{"formula": "Ag17 Au16 Sr20", "sg": "Cm, monoclinic", "xc": "r²SCAN+rVV10", "magnetic moment per atom [μB/atom]": 0.00}
{"formula": "WTeSe", "sg": "P31c", "xc": "rev-vdW-DF2", "magnetic moment per atom [μB/atom]": 0.00}
{"formula": "Ba3Ir7O18", "sg": "R-3m", "xc": "r2SCAN meta-GGA", "remark": "the magnetic order is undecided", "magnetic moment per atom [μB/atom]": 0.11}
{"formula": "Al8 Ge10 Tc9", "sg": "Pmm2, orthorhombic", "xc": "r2SCAN meta-GGA", "magnetic moment per atom [μB/atom]": 0.00}
{"formula": "Sc5W2O12", "sg": "C2/m", "xc": "PBE0", "remark": "the magnetic order is undecided", "magnetic moment per atom [μB/atom]": 0.00}
{"formula": "Al1 I1 Po1", "sg": "Pnma, orthorhombic", "xc": "r²SCAN+rVV10", "magnetic moment per atom [μB/atom]": 0.00}
{"formula": "La3CoSi3I", "sg": "R3m", "xc": "r2SCAN meta-GGA", "magnetic moment per atom [μB/atom]": 0.00}
{"formula": "Ru1 Zn6", "sg": "Fm-3m, cubic", "xc": "r2SCAN meta-GGA", "magnetic moment per atom [μB/atom]": 0.00}
{"formula": "Be1 Ca1 P4 Si2", "sg": "Pc, monoclinic", "xc": "HSE06 hybrid DFT", "magnetic moment per atom [μB/atom]": 0.00}
{"formula": "Ac1 Cs1 O2", "sg": "P4/nmm, tetragonal", "xc": "r²SCAN+rVV10", "magnetic moment per atom [μB/atom]": 0.00}
{"formula": "K1 Na1 Rh2 Sn5", "sg": "I4/mcm, tetragonal", "xc": "r2SCAN meta-GGA", "magnetic moment per atom [μB/atom]": 0.00}
{"formula": "Al4 Fe3 Mn2", "sg": "P-3m1, trigonal", "xc": "r2SCAN meta-GGA", "magnetic moment per atom [μB/atom]": 1.49}